Simulation summary

HSE06 gives the V<sub>Y</sub> (q = 0) defect (next to 4 Pd and 4 Zn) in Pd<sub>2</sub>Y<sub>3</sub>Zn (space group P-3m1, #164) (36-site supercell) a density of states within about 0.4 eV of the Fermi level of 0.576 states/eV per atom. PBEsol gives Al<sub>11</sub>Co<sub>7</sub>Ge (space group P1, #1) (intermediate pair) a density of states within about 0.4 eV of the Fermi level of 0.535 states/eV per atom and an interaction energy of the pair (negative for attraction) of 0.213 eV. r2SCAN predicts that the Sn<sub>S</sub> defect (site 1 of 3) in AgCu<sub>2</sub>PS<sub>4</sub> (space group Pmn2<sub>1</sub>, #31) (substituted fraction x = 1/16) has a theoretical widest gap near the Fermi level of 0.401 eV and a theoretical gap between filled and empty levels of 0.079 eV. HSE06 predicts that Ag<sub>3</sub>Au<sub>2</sub> (space group R-3m, #166) has a density of states within about 0.2 eV of the Fermi level of 0.229 states/eV per atom. PBEsol predicts that the (100) face of Nb<sub>3</sub>Rh<sub>7</sub> (space group C2/m, #12) (slab thickness = 20.6 Å) has a surface energy of 2.6 J/m². r2SCAN gives the Cu<sub>Zn</sub> defect (site 3 of 3) in MgSe<sub>3</sub>TeZn<sub>3</sub> (space group R3m, #160) (substituted fraction x = 1/12) a lattice constant a of 4.108 Å, a lattice constant c of 40.86 Å, a mean distance from the doped site to its 4 nearest neighbours of 2.507 Å and a change in volume per atom of -0.934 %. MS0 gives AgHg<sub>2</sub>I<sub>5</sub> (space group P1, #1) a theoretical widest gap near the Fermi level of 1.640 eV and a theoretical gap between filled and empty levels of 1.640 eV. r2SCAN+SOC gives the (311) face of CuSn<sub>2</sub> (space group Fm-3m, #225) (slab thickness = 9.6 Å) (remark: doubtful: it includes the strain energy of another functional's geometry) a surface energy of 0.6 J/m². r2SCAN+rVV10 predicts that the B<sub>Li</sub> defect in LiNbO3-type LiO<sub>3</sub>Ta (substituted fraction x = 1/8) has a substitution energy of 4.5 eV. DSH predicts that a neutral O vacancy (site 1 of 2) in HCrO2 (space group Cc) (32-atom cell) has a theoretical widest gap near the Fermi level of 4.842 eV, a theoretical gap between filled and empty levels of 4.842 eV, a net spin moment of the cell of 0.000 μB and a largest spin moment on one atom of 2.642 μB. When HCrO2 (phase not stated) is measured, the optical gap is 3.0 eV (n-type inner layer of passive film on Cr, pH 8.5 buffer, photocurrent spectroscopy). r2SCAN gives the (110) face of HfIrSn (space group F-43m, #216) (slab thickness = 8.9 Å) a mean distance to the nearest neighbour of 2.641 Å, a distance between the film's outermost nuclei of 6.909 Å and a shortest distance between two atoms of 2.575 Å. r2SCAN gives a neutral Bi-on-Ca antisite (next to 5 Ag, 3 Bi and 6 Ca) in Ca4Ag3Bi (space group R-3m) (32-atom cell, from the pure elements) (remark: doubtful: it includes the strain energy of another functional's geometry) a defect formation energy of 1.2 eV. r2SCAN gives the (11-20) face of PTeY<sub>2</sub> (space group P6<sub>3</sub>/mmc, #194) (slab thickness = 10.1 Å) a theoretical band gap of 0.0 eV. r2SCAN predicts that the Te<sub>Ir</sub> (q = 0) defect in IrLa<sub>4</sub>PdTe<sub>2</sub> (space group P2/m, #10) (vs. pure elements, 32 atoms/cell) has a defect formation energy of -2.0 eV. LDA predicts that Co<sub>2</sub>NiRu<sub>3</sub> (space group P3m1, #156) (remark: doubtful: it includes the strain energy of another functional's geometry) has an energy of formation of 0.1 eV per atom. TASK predicts that the S<sub>Se</sub> defect (3-fold site) in ScSe<sub>5</sub> (space group Cmcm, #63) (substituted fraction x = 1/30) (remark: doubtful: the cells may differ in a second way, such as a distortion that only some of them made, so their differences needn't come from the stated change) has a density of states within about 0.4 eV of the Fermi level of 0.412 states/eV per atom. r2SCAN gives the Cd<sub>Au</sub> defect (next to 6 Ag and 6 Au) in Ag<sub>2</sub>Au<sub>7</sub> (space group P-31m, #162) (substituted fraction x = 1/21) a lattice constant a of 5.009 Å, a lattice constant c of 7.265 Å, a mean distance from the doped site to its 12 nearest neighbours of 2.910 Å and a change in volume per atom of 0.558 %. r2SCAN gives CdCu<sub>4</sub>S<sub>8</sub>Sn<sub>2</sub>Zn (space group C2, #5) a hole mass (harmonic mean over directions) of 0.310 m_e and an energy of mixing from Cu2ZnSnS4 and Cu2CdSnS4 in the I-4 structure of 4.318 meV/atom. PBEsol gives the Zr<sub>Y</sub> defect in GaRh<sub>2</sub>SiY (space group P4/nmm, #129) (substituted fraction x = 1/8) a density of states within about 0.4 eV of the Fermi level of 0.486 states/eV per atom. SevenNet-0 (machine-learned potential) predicts that AsO<sub>3</sub>Sc (space group R3m, #160) has a bulk modulus of 78 GPa. LDA gives the (010) face of Ca<sub>3</sub>Ga<sub>2</sub>Ge<sub>2</sub> (space group Immm, #71) (slab thickness = 6.7 Å) a work function of 3.5 eV. HSE06 predicts that the (010) face of Ba<sub>6</sub>PtS<sub>5</sub> (space group C2/m, #12) (slab thickness = 13.4 Å) has a surface energy of 0.7 J/m². r2SCAN+rVV10 predicts that Al<sub>2</sub>Co<sub>3</sub>Hf<sub>3</sub>InIr<sub>3</sub> (space group Imm2, #44) (remark: doubtful: it includes the strain energy of another functional's geometry) has an energy of mixing from HfIrCoAl and HfIrCoIn in the F-43m structure of 3.141 meV/atom. r2SCAN gives CrF<sub>5</sub>K<sub>2</sub>O (space group Cmcm, #63) a lattice constant a of 8.471 Å, a lattice constant b of 7.780 Å and a lattice constant c of 8.190 Å. PBEsol predicts that Ag<sub>2</sub>BaO<sub>2</sub> (space group I4<sub>1</sub>/amd, #141) has a theoretical band gap of 1.8 eV. PBEsol gives the Ga<sub>Co</sub> defect (site 1 of 2) in AuCo<sub>2</sub>Sn (space group Pmmm, #47) (+1% biaxial strain in the (100) plane ({110} in the parent tetragonal cell), 1/16 doping) a lattice constant a of 3.556 Å, a lattice constant b of 3.994 Å, a lattice constant c of 4.033 Å, a mean distance from the doped site to its 12 nearest neighbours of 2.747 Å and a change in volume per atom of 0.955 %. r2SCAN gives Tl substituting for In (site 2 of 2) in Y2ScIn3Se6 (space group C2/m) (1 in 12) a lattice constant a of 7.056 Å, a lattice constant b of 12.21 Å, a lattice constant c of 8.043 Å, a mean distance from the doped site to its 6 nearest neighbours of 3.289 Å and a change in volume per atom of 0.190 %. r2SCAN+SOC gives the Al<sub>Rh</sub> (q = 0) defect in AlCuRh<sub>2</sub> (space group P4/mmm, #123) (vs. pure elements, 32 atoms/cell) (remark: doubtful: it includes the strain energy of another functional's geometry) a defect formation energy of -0.4 eV. PBEsol+D3 gives InGaSe2 (space group C2/m) a theoretical smallest direct gap of 0.606 eV. PBEsol predicts that Mg12Zn2AlGa (space group P4/mmm) has a volume of 20 Å³ per atom. HISS predicts that the (110) surface of Ca3RhSn3 (space group C2/m) (8.4 Å film) (remark: doubtful: it includes the strain energy of another functional's geometry) has a surface energy of 0.8 J/m². r2SCAN+rVV10 gives the (010) surface of Ni3Sb2As2 (space group P21/c) (15.9 Å film) a work function of 4.8 eV.